Computed values

Compound & Symmetry & System & Theory & net magnetic moment of the vacancy supercell relative to the pristine supercell [μ_B] \\
\hline
Zr3Ni3Sb4 & I-43d & neutral nickel monovacancy (V_Ni) & r²SCAN & 0.00 \\
orthorhombic SrTcO3 & - & neutral oxygen monovacancy (V_O) & r²SCAN & 0.00 \\
MoTeSe & Pnma & neutral molybdenum monovacancy (V_Mo) & r2SCAN+rVV10 & 0.00 \\
La6Ge3N2 & I4/mmm & neutral nitrogen monovacancy (V_N) & r²SCAN & 0.00 \\